Calculated properties

formula, symmetry, case, functional, remark, electron work function [eV]
MgPd, -, "(110)-oriented film, about 9 Å thick, with Al for the outermost Mg", PBE, -, 4.77
HfZr2TaS8, -, "neutral Zr vacancy (VZr) (site 1 of 2) in a sheet, 24-atom cell", PBE, -, 6.63
Bi2Te3-type diindium tritelluride, -, "(11-20) surface plane, 6.4 Å film", PBEsol, -, 4.78
Hf2SeSTe2, -, atomically thin sheet, PBE, doubtful, 4.66
V4GaS8, F-43m, "(001) surface, 14.4 Å film", r²SCAN, doubtful, 5.24
ruthenium metal, -, "(111)-oriented film, about 11 Å thick", r²SCAN, -, 4.93
Hf2TaNbC4, "C2/m, No. 12", "(010) surface plane, 8.1 Å film", PBE, -, 3.67
γ''-NbNi3, "I4/mmm, No. 139", "(100) surface plane, 3.6 Å film", PBEsol, -, 4.62
ZrSnSe4, "P2/m, No. 10", "atomically thin sheet, 2 layers", optB88-vdW, -, 6.23
TiOCl, Pmmn, "sheet, 2 layers", rev-vdW-DF2, doubtful, 5.36
MnFe2Ni9, "P-3m1, No. 164", "(0001) surface plane, 12.1 Å film", PBEsol, -, 5.20
Hf5ZrN6, "C2/m, No. 12", "(100) surface plane, 4.8 Å film", PBE, -, 3.71
Li4Mg2AuGa, "R3m, No. 160", "(11-20) surface plane, 6.9 Å film", WC, -, 3.32
GaSbTe3, "R3m, No. 160", "atomically thin sheet, 1 layer", PBE+D3(BJ), doubtful, 4.91
rock-salt ScSb, Fm-3m, "(001) surface, 11.5 Å film", LDA, -, 4.51
Ti2Ag, "I4/mmm, No. 139", "(001) surface plane, 6.0 Å film", PBE, -, 3.99
GaSe, -, "Zn substituting for Ga in a sheet, 1 in 18", LDA, doubtful, 5.48
HfTiGeSi3, "C2, No. 5", "(100) surface plane, 8.6 Å film", PBE, -, 4.07
MgCd3, -, "(0001)-oriented film, about 10 Å thick, with Li for the outermost Mg", PBEsol, -, 4.06
α-ZrSi, Pnma, "(100) surface, 13.9 Å film", LDA, -, 2.96
MoPt2-type VNi2, -, "(001) surface plane, 7.4 Å film", LDA, -, 5.27
CuSe, P4/nmm, "sheet, 1 layer", PBE, -, 5.58
RuNiGe2, "P21/m, No. 11", "(001) surface plane, 6.3 Å film", PBEsol, -, 4.67
TiAu, -, "(110) film, about 7 Å thick, with Pt for the outermost Au", r²SCAN, doubtful, 4.13